Task: estimate the PBEsol on HSE06 geometries result for B on Al's site next to Ca on Al's site in wurtzite AlN (space group P63mc) (charge +1, spin 1, about C1 symmetry, nucleus: Ca with 5 N at 2.18 to 2.92 Å, part of the defect, 2.92 Å from the atom with the most spin).
Answer: quadrupole coupling eQVzz/h of ⁴³Ca -3.35 MHz and net spin on the atom (in its Voronoi cell) 0.046 electrons